{"formula": "bixbyite diindium trioxide", "sg": "Ia-3, no. 206", "case": "C_In center, In site with C2 symmetry, charge state +1, C relaxed off-site, resembling a vacancy-interstitial pair", "xc": "GGA-PBEsol", "remark": "rough, as an atom is too loosely held to be harmonic", "k_stretch(C–O) for the O closest to C among those adjacent to it or to its initial site [eV/Å²]": 36.8, "C–O stretching force constant for the 2nd nearest O atom among the neighbors of C and of its initial site [eV/Å²]": 26.8, "C–O stretching force constant for the 3rd nearest O among the neighbors of C and of its initial site [eV/Å²]": 24.6, "C–O bond-stretching force constant (4th to 5th closest O atoms among the neighbours of C and of its original site) [eV/Å²]": -0.6, "k_stretch(C–O) for the 6th closest O to C among those adjacent to it or to its initial site [eV/Å²]": -0.4}